cesium iodide (P6_3/mmc), under 1 GPa pressure by PBE+D3 → elastic modulus C11 12.48 GPa, elastic modulus C12 11.98 GPa, elastic modulus C13 10.56 GPa, elastic modulus C33 21.36 GPa, elastic modulus C44 8.38 GPa
2H-SiC (P63mc), started as wurtzite by DFT-PBEsol → ΔE relative to R3m 2.81 meV/atom
Al1 In2 N3 (Cmc2_1), uniaxially strained by -3% along [010] by PET-OMAD-S+D3(BJ) (machine-learned potential) → average volume per atom 13.2 Å³/atom
Al1 Ga1 In1 P3 (P3m1), shear strain of +3% between the [0001] and [11-20] directions by GW (G₀W₀@PBE) → computed direct band gap 1.609 eV